Simulation summary

NbW4MoC6 (space group #187), under biaxial strain of -3% in the (0001) plane, other dimensions fixed | PET-MAD-S 1.6 (machine-learned potential) | strain energy 43.78 meV per atom | average in-plane stress (tensile positive) -22.79 GPa